## AlCpI2 adsorbed on Al/Ni-terminated NiAl(110)
rev-vdW-DF2 results
remark: this method missed its lab check; some starts fell apart, so it may be short-lived
adsorption energy E_ads (negative = bound): -1.92 eV
ΔE_form (ref. Al(s), CH4(g), HI(g), H2(g)): 1.96 eV

## pyridine adsorbed on bare RuO2(110), coverage 0.85 × 10¹⁴ cm⁻², molecular state
r2SCAN+rVV10 results
remark: this method missed its lab check; the slab's magnetism is unchecked; the slab's magnetism is probably much exaggerated
adsorption energy (negative if bound): -2.11 eV

## acetic acid adsorbed on bare α-quartz SiO2(0001), closed by siloxane bridges, coverage 0.70 per nm², intact
ωB97M-V//r2SCAN+rVV10 results
remark: not checked against measurements
adsorption energy (negative if bound): -0.38 eV

## acetylacetone (enol) adsorbed on amorphous Si3N4 with 4.3 NH2 and 4.3 NH per nm², coverage 0.86 per nm², intact
r2SCAN+rVV10 results
remark: not checked against measurements; one small patch, and a learned potential made the glass; the surface is metastable, as it has a lower form
adsorption energy (negative if bound): -0.70 eV